Simulation summary

an adsorbed Pt monomer at a type-B step (triangular microfacet) on Ir(111) was studied in RPBE (remark: the same calculation in r2SCAN+rVV10 missed its lab check on metal adatoms), where its E$_{ads}$(step foot) relative to the gas-phase atom (negative = exothermic) equals -4.959 eV. C_i near the interface of nitrided SiO$_{2}$ with polar-face 4H-SiC (5.9 Å into the 4H-SiC from interface 1, the Si face, (0001), of 4H-SiC against nitrided SiO2, bonded to 1 C + 2 Si at charge +2, bonded to 1 C + 3 Si at charge -2) was studied in HSE06 (remark: one site in one model; its rebonding leaves an atom further out short of a bond), where its net spin magnetic moment in charge state -1 equals 1 Bohr magnetons, its shortest bond length of the C atom, to C, charge state -1 equals 1.406 Å, its intrinsic atomic orbital (IAO) partial charge of C in charge state -1 equals -0.70 e and its peak single-atom spin from Hirshfeld population analysis, on C, in the -1 charge state equals 0.36 Bohr magnetons. A Zn atom (bonded to 4 O at 1.88 to 1.99 Å) in amorphous In-Zn-O with In:Zn = 2:1 (quenched, defect-free, sample ID 7) was studied in HSE06 on r2SCAN geometries (remark: such values missed their lab check; a learned potential made the glass), where its C_Q(⁶⁷Zn) equals -22.9 MHz. Li on Ga's site next to a vacancy of O in β-Ga2O3 [C2/m] (charge +2, spin 1, on the Ga site with 4 O at a mean 1.84 Å and the O site with 3 Ga at a mean 1.91 Å, about Cs symmetry, nucleus: Ga with 6 O at 1.92 to 2.06 Å, 2.02 Å from the atom with the most spin, mean of 2 alike) was studied in r2SCAN on HSE06 geometries, where its spin-up minus spin-down electron count in the atom's Voronoi cell equals -0.007 electrons. A Ga atom (neighbours O at 1.82, 1.86, 1.87 and 1.91 Å; nearest metal In at 3.16 Å; 2.28 Å from the defect) at an O vacancy (charge +2; the missing O was bonded to 2 Ga and 1 Zn; nearest metals Zn at 2.0 Å, Ga at 2.3 Å, Ga at 2.6 Å, In at 3.0 Å and Ga at 3.7 Å) in In-Ga-Zn oxide (amorphous, 1:4:1 metal atomic ratio) was studied in r²SCAN (remark: not checked against measurements; a learned potential made the glass; includes a lasting rearrangement of the glass; without the cell's charged background, about 0.2 eV higher per unit of positive charge; with the core hole its sign may differ), where its initial-state chemical shift of the Ga 1s binding energy from its mean in the defect-free film equals -0.28 eV and its ΔE$_{B}$(Ga 1s, initial state) with respect to the same site in the defect-free cell equals 0.22 eV. Within optB88-vdW//rev-vdW-DF2, Al(C$_{2}$H$_{5}$)$_{2}$Cl adspecies on the Al termination of RuAl(100) (remark: the same calculation in rev-vdW-DF2 missed its lab check on binding energies) is found to have a harmonic Gibbs free energy of adsorption at 10 Pa and 300 °C of -0.25 eV and a harmonic Gibbs free energy of adsorption at 10 Pa and 400 °C of 0.04 eV. Within r²SCAN, an O atom (neighbours Ga at 1.82 Å (which has 4 O), Ga at 1.89 Å (5 O), Ga at 1.89 Å (4 O); 3.89 Å from the defect) at interstitial H (charge -1; as H on metal; nearest metals Ga at 1.6 Å, Ga at 2.3 Å, Ga at 2.4 Å, Ga at 2.9 Å and In at 3.2 Å) in amorphous In-Ga-O with In:Ga = 1:5 (remark: such values missed their lab check; a learned potential made the glass; usually not the lowest form at this charge) is found to have a C_Q (e²qQ/h) of ¹⁷O of 5.75 MHz and a quadrupolar asymmetry parameter η$_{Q}$ of 0.39. Within ωB97M-V/SMD//B3LYP-D4, the third transition state in the aqueous cleavage of the Si-O bond of Si(OSi(OH)3)2(OH)-OSi(OH)3 (a cluster model of SiO2) by H3PO4 (3 further explicit waters, etchant at 1 mol/L, associative path; at this point: Si-O breaks) is found to have a Si-O WBO (bond to leaving group) of 0.23, an IAO net charge q(Si) of the central atom of 1.92 e and an IAO partial charge of the leaving oxygen atom of -0.87 e. An O atom (bonded to 3 In; 2.57 Å from the defect) at interstitial H (charge -1; as H on metal; nearest metals In at 1.9 Å, In at 1.9 Å, In at 2.3 Å, In at 3.0 Å and Zn at 3.6 Å) in amorphous In-Zn-O with In:Zn = 5:1 was studied in r²SCAN (remark: not checked against measurements; a learned potential made the glass; usually not the lowest form at this charge; without the cell's charged background, about 0.2 eV higher per unit of positive charge; with the core hole its sign may differ), where its initial-state chemical shift of the O 1s binding energy from its mean in the defect-free film equals -0.62 eV and its ΔE$_{B}$(O 1s, initial state) with respect to the same site in the defect-free cell equals -0.01 eV. Within r2SCAN+rVV10, adsorbed MoF$_{6}$ on bare Ta(110) (coverage 0.81 per nm², reacted: split into MoF4 (on Ta) and 2 × F (on Ta), 2 Mo-F bonds opened) (remark: this method missed its lab check; other products may be lower) is found to have an energy of reactive adsorption from the gas phase, negative for exothermic adsorption of -8.30 eV. C on O's site next to Zr on Al's site in α-Al2O3 [R-3c] (charge 0, spin 1/2, about C1 symmetry, nucleus: O with 4 Al at 1.85 to 2.01 Å, 2.66 Å from the atom with the most spin) was studied in DD-PBE0 on HSE06 geometries, where its a$_{iso}$(¹⁷O) equals -15.1 MHz, its electron–nuclear dipolar coupling constant T for ¹⁷O (A∥ = A$_{iso}$ + 2T) equals -5.34 MHz, its ¹⁷O quadrupole coupling constant equals 2.79 MHz and its spin-up minus spin-down electron count in the atom's Voronoi cell equals 0.032 electrons. Within optB88-vdW//rev-vdW-DF2, CH$_{3}$CH(CH$_{3}$)O-precovered (2.9 nm⁻²), Al-terminated Al$_{3}$Ti(110) with adsorbed Al(C$_{2}$H$_{5}$)$_{3}$ (slab area 1.4 × 10⁻¹⁴ cm² per cell) (remark: the same calculation in rev-vdW-DF2 missed its lab check on clean surfaces; an adsorbed state may be short-lived) is found to have an E$_{ads}$ (negative if bound) of -1.26 eV. Within PBE0-D3(BJ)/SMD//B3LYP-D4 with no outer waters, the substitution equilibrium [Sn(OH)$_{6}$]²⁻ + C$_{6}$H$_{6}$O$_{2}$ ⇄ [Sn(C$_{6}$H$_{4}$O$_{2}$)(OH)$_{4}$]²⁻ + 2 H$_{2}$O in aqueous medium (ligand, in any protonation state: catecholate) (remark: not checked against measurements, and ωB97M-V/SMD's mean absolute error on binding constants is 9.3 log units) is found to have a log10 equilibrium constant (25 °C) of 11.7. Within PBEsol on HSE06 geometries, the Vac$_{B}$–O$_{N}$ center in cubic BN (charge -1, spin 1/2, about Cs symmetry, nucleus: B with 4 N at 1.47 to 1.59 Å, 3.06 Å from the atom with the most spin, mean of 2 alike) is found to have a ¹¹B Fermi contact term A$_{iso}$ of -3.89 MHz, an axial part b of the boron-11 hyperfine tensor (where A∥ = a + 2b) of 0.82 MHz, a boron-11 quadrupole coupling constant (QCC) of -1.17 MHz and a spin-up minus spin-down electron count in the atom's Voronoi cell of 0.000 electrons. Within HSE06 on r2SCAN+rVV10 geometries, tetragonal (P42/nmc) ZrO2 with Ga on 12.5% of the cation sites and compensating vacancies on 3.12% of the O sites (clamped to the polar phase's (111) plane at 0% biaxial strain, in its own lowest orientation, one quasi-random Zr28Ga4O62 cell) (remark: the same calculation in r2SCAN+rVV10 missed its lab check; the polar phase is strongly distorted; the tetragonal cell is distorted, and is tetragonal only on average) is found to have an energy referenced to the polar Pca21 film of -25.5 meV per formula unit. Ni(CH3C(CH2)CH3)(tmeda)Cl adsorbed on Al-terminated Ni2Al3(10-11) (tmeda: tetramethylethylenediamine) was studied in RPBE//rev-vdW-DF2 (remark: the same calculation in rev-vdW-DF2 missed its lab check; a pose with a barely broken bond is lower; some starts fell apart, so it may be short-lived), where its ΔE$_{f}$ (vs. Ni(s), CH$_{4}$(g), NH$_{3}$(g), HCl(g), H$_{2}$(g)) equals 10.68 eV. A surface Hf atom (bonded to 6 O; 0.9 Å below the adsorbate-free surface's top heavy atom) beside reacted BF3 (split into BF2 (on Hf and O) and F (on Hf)) on clean (001) face of HfO$_{2}$ in the monoclinic phase (surface coverage 0.95 nm⁻²) was studied in PBEsol ΔSCF on r2SCAN+rVV10 geometries (remark: its lab check passed, but had no case like this; the surface is metastable, as it has a lower form; its calibration, in a metal, may not carry over; other products may be lower; less sure for a transition metal in a compound), where its Hf 4f7/2 core-level binding energy (CLBE, from the surface's pre-adsorption vacuum level, aligned to one measured peak) equals 21.91 eV. the reaction cyclo[CH2CHCHCH2CHCHCHCH]* → cyclo[CCH2CHCHCHCHCH2CH]* + H* on Al/Cu-terminated θ-CuAl2(101) was studied in harmonic transition-state theory on optB88-vdW//rev-vdW-DF2 (remark: the same calculation in rev-vdW-DF2 missed its lab check on barriers; the surface itself rearranges), where its log10(k$_{f}$/s⁻¹) at 200 °C equals 2.1, its log10(k$_{f}$/s⁻¹) at 300 °C equals 4.0, its log10(k$_{f}$/s⁻¹) at 400 °C equals 5.3 and its log10 of the reverse reaction rate per site in s⁻¹ at unit coverages and 300 °C equals 3.0. the second transition state in the aqueous cleavage of the Si-C bond of SiF3-CH2SiH3 (a cluster model of SiC or SiCO) by F⁻ with NH4⁺ (3 further explicit waters, etchant at 1 mol/L, its parts already together, associative path; at this point: Si-C breaks and H transfer) was studied in B3LYP-D4/C-PCM, where its length of the Si–C bond to the leaving group equals 2.166 Å and its abs(ν$_{imag}$) equals 1483 cm^-1. Within LAK on r2SCAN geometries, an O atom (bonded to 2 Ga and 1 Zn; 3.66 Å from the defect) at an O vacancy (charge 0; the missing O was bonded to 2 Ga and 1 Zn; nearest metals Zn at 1.5 Å, Ga at 1.8 Å, Ga at 2.1 Å, Zn at 3.1 Å and Zn at 3.3 Å) in In-Ga-Zn oxide (amorphous, 1:1:2 metal atomic ratio) (remark: such values missed their lab check; a learned potential made the glass; includes a lasting rearrangement of the glass) is found to have a C_Q (e²qQ/h) of ¹⁷O of 4.62 MHz. Within r²SCAN, the Ru-decorated Mo(110)–bcc Ta(110) coincidence interface (1 solute per 0.63 nm², 9:8 surface unit cell match, twist angle 19.5°, Ta strain 1.1% and 1.1%) (remark: not checked against measurements; an idealized interface, with no sites tried inside the Ta; an atom of the conductor has entered the other material) is found to have a free-surface segregation energy of a substitutional solute in molybdenum, segregated to the Mo fracture surface (negative if bound) of -1.30 eV. The reaction Ga(NMe2)* + F* + HNMe2(g) → Ga(NMe2)2* + HF(g) at the added Ga atom (originally bonded to 6 F) on GaF3(01-12) with one added GaF3 unit (2.01 nm² cell) was studied in rev-vdW-DF2//r2SCAN+rVV10 (remark: not checked against measurements; a state may be metastable), where its reaction energy of ligand uptake equals -0.36 eV. Within r²SCAN, the Hf$_{Si}$–Hf$_{Si}$ center in beta-Si$_{3}$N$_{4}$ (charge 0, atom: Hf with 5 N at 1.98 to 2.65 Å, part of the defect) is found to have a ground-state q$_{Bader}$(Hf) of 2.29 e. Within r²SCAN, an Ir$_{i}$ center in WC [No. 187] (remark: not checked against measurements) is found to have a heat of solution of Ir from bulk iridium of 11.65 eV. Iron diffusing by the vacancy mechanism in Ni$_{3}$Si [No. 221] (occupying the Ni lattice site, associated with a missing Ni atom) was studied in r²SCAN, where its Bader charge of Fe in the lowest-energy configuration equals 0.37 e, its local magnetic moment on Fe in the most stable configuration equals 2.63 Bohr magnetons, its defect relaxation volume in the ground state equals -1.3 Å3, its shortest Fe–Ni interatomic distance in the most stable configuration equals 2.40 Å and its shortest Fe–Si interatomic distance in the most stable configuration equals 2.46 Å. A Tc$_{C}$ center in cubic diamond (C) (charge +1, spin 1, about Td symmetry, nucleus: Tc with 12 C at 1.84 to 2.58 Å, part of the defect and with the most spin) was studied in r2SCAN on HSE06 geometries (remark: transition-metal guests' couplings missed their lab check; the orbital term is left out, and may be large), where its a$_{iso}$ for technetium-99 equals -202 MHz and its technetium-99 anisotropic hyperfine coupling b (A∥ = a + 2b) equals 0.00 MHz. Within HSE06//r2SCAN+rVV10, InP(110) + 10.9 Br/nm² (adsorbed on the bare surface) (periodic surface cell, 1.47 nm² in area) (remark: a rebuilt layer, which a real surface needn't reach; r2SCAN+rVV10 missed its lab check on level shifts) is found to have a shift of the vacuum level from the unmodified surface, relative to the potential deep in the slab of 1.36 eV. An In atom (neighbours O at 2.05, 2.17, 2.26 and 2.31 Å; H at 1.75 Å; nearest metal Ga at 2.92 Å; 1.75 Å from the defect) at an O vacancy holding one H (charge -1; as H on metal; the missing O was bonded to 2 In and 1 Ga; nearest metals Zn at 1.6 Å, Ga at 1.7 Å, In at 2.3 Å, In at 2.5 Å and In at 3.7 Å) in amorphous In-Ga-Zn oxide (In:Ga:Zn = 1:2:1) was studied in HSE06 ΔSCF on r2SCAN geometries (remark: not checked against measurements; a learned potential made the glass; metals trap two of the electrons, and in HSE06 such forms are almost never as stable as charge +1; without the cell's charged background, about 0.2 eV higher per unit of positive charge), where its ΔBE(In 3d) relative to the In mean in the defect-free film equals -0.06 eV. Within harmonic transition-state theory on rev-vdW-DF2, I abstraction from ZrI$_{4}$* by adsorbed Al(N(CH$_{3}$)$_{2}$)3, giving Al(N(CH$_{3}$)$_{2}$)3I* and ZrI$_{3}$*, on D023-structured ZrAl$_{3}$(110) with Al termination (remark: this method missed its lab check on barriers; a lower path, on which other bonds change too, may exist) is found to have a lg(k$_{f}$/s⁻¹) at 200 °C, site-normalised, unit coverages of -3.7, a lg(k$_{f}$/s⁻¹) at 300 °C, site-normalised, unit coverages of -0.8, a lg(k$_{f}$/s⁻¹) at 400 °C, site-normalised, unit coverages of 1.2 and a log10 of the reverse reaction rate per site in s⁻¹ at unit coverages and 300 °C of 5.6. Within RPBE ΔSCF on r2SCAN+rVV10 geometries, a surface Ni atom (bonded to H and 9 Ni, and to Si of the adsorbate; 0.1 Å above the adsorbate-free surface's top heavy atom; one of 3 alike) beside the adsorbed product of the step SiH4 → SiH3* + H* on bare Ni(111) surface (surface coverage 1.20 nm⁻²) (remark: its lab check passed, but had no case like this; its calibration, in a metal, may not carry over; the product may have lower forms; about the mean of a spin-split line) is found to have a Ni 2p3/2 BE (vs. E$_{F}$, one-point calibration to experiment) of 852.52 eV. Within ωB97M-V without VV10//ωB97X-D3(BJ), gaseous TaCl4(Me-amd) (name: tetrachloro(N,N'-dimethylacetamidinato)tantalum) is found to have a total dipole moment of 6.88 D. a single arsenic vacancy near the interface of fully strained In$_{0.5}$Ga$_{0.5}$P on (001)-oriented GaAs (in GaAs, 2.1 Å from interface 1, bonded to 4 Ga atoms) was studied in HSE06 (remark: one site in one model; the defect moves or rebonds away from this site), where its net spin magnetic moment in charge state -3 equals 0.00 Bohr magnetons and its smallest Ga-Ga interatomic distance across the vacant site (charge state -3) equals 2.42 Å.